DFT results

At the PBEsol level, CaRu2SiP in I4mm shows a bulk resistivity at room temperature of 24.8 uOhm cm. According to r2SCAN, Ti3ZnC in P6_3/mmc has a bulk resistivity at room temperature of 78.2 uOhm cm. According to r2SCAN, Ti2C in Pnnm (on the lattice of Sc2C) has a bulk resistivity at room temperature of 80.1 uOhm cm. At the PBEsol level, Ti4C2AsP in P-6m2 shows a bulk resistivity at room temperature of 40.1 uOhm cm. According to r2SCAN, CaLaNi2As2 in P-3m1 has a bulk resistivity at room temperature of 19.6 uOhm cm. According to PBEsol, Ta2Nb2CN in Pm (keeping the Ta2V2CN lattice) has a bulk resistivity at room temperature of 11.8 uOhm cm. At the PBEsol level, ordered TiGe0.5Si1.5 in C2 shows a bulk resistivity at room temperature of 11.8 uOhm cm. According to PBEsol, Ir2PdAl3 in P4/mmm has a bulk resistivity at room temperature of 6.7 uOhm cm. At the PBEsol level, TaNbMo in Imma shows a bulk resistivity at room temperature of 17.4 uOhm cm. According to r2SCAN, IrPdIn in C2/m has a bulk resistivity at room temperature of 39.7 uOhm cm. At the r2SCAN level, CaAgGa2Ge in I4mm shows a bulk resistivity at room temperature of 19.2 uOhm cm. According to r2SCAN, TiRu2Al3 in Pm has a bulk resistivity at room temperature of 42.7 uOhm cm. According to PBEsol, YPtGe3 in I4mm has a bulk resistivity at room temperature of 45.1 uOhm cm. At the PBEsol level, YPt3P in P4mm shows a bulk resistivity at room temperature of 30.9 uOhm cm. According to PBEsol, ordered Ta0.5Nb0.5W3 in P4/mmm has a bulk resistivity at room temperature of 4.9 uOhm cm. According to PBEsol, V3Cu in Cmmm has a bulk resistivity at room temperature of 25.1 uOhm cm. At the PBEsol level, ScVB4 in Immm shows a bulk resistivity at room temperature of 10.5 uOhm cm. According to r2SCAN, SrLaAg2P2 in P-3m1 has a bulk resistivity at room temperature of 77.6 uOhm cm. According to r2SCAN, Ti4CuAl3 in P4/mmm has a bulk resistivity at room temperature of 24.5 uOhm cm. At the PBEsol level, Hf2VPt in P4/mmm shows a bulk resistivity at room temperature of 26.8 uOhm cm. At the r2SCAN level, Cu (+1% [110] uniaxial strain) shows a bulk resistivity at room temperature of 1.7 uOhm cm. In the lab, unstrained Cu (Fm-3m) shows a resistivity of 1.67 μΩ cm (pure copper). At the PBEsol level, IrCu3 in Pmmm shows a bulk resistivity at room temperature of 9.8 uOhm cm. At the r2SCAN level, Y6AlSn in P4/mmm (on the lattice of Sc6AlSn) shows a bulk resistivity at room temperature of 55.5 uOhm cm. At the r2SCAN level, Zr3NiAuCuAl3 in P-6 shows a bulk resistivity at room temperature of 75.3 uOhm cm. At the r2SCAN level, Rh2NiIn4 in I4/mmm shows a bulk resistivity at room temperature of 17.8 uOhm cm. According to PBEsol, Hf2Ru in I4/mmm (on the lattice of Ti2Ru) has a bulk resistivity at room temperature of 9.3 uOhm cm. According to r2SCAN, VTa2 in I4/mmm has a bulk resistivity at room temperature of 26.6 uOhm cm. At the PBEsol level, PdSn in P6_3/mmc (keeping the AuSn lattice) shows a bulk resistivity at room temperature of 14.1 uOhm cm. At the PBEsol level, Mg2LaPd2 in I4/mmm shows a bulk resistivity at room temperature of 14.7 uOhm cm. At the PBEsol level, Pt2AuZn3 in P4/mmm shows a bulk resistivity at room temperature of 6.6 uOhm cm. At the PBEsol level, AgCu in Pm-3m (keeping the PdCu lattice) shows a bulk resistivity at room temperature of 2.2 uOhm cm. At the PBEsol level, ZnZr3 in P6_3/mmc (remark: doubtful) shows a bulk resistivity at room temperature of 115.8 uOhm cm.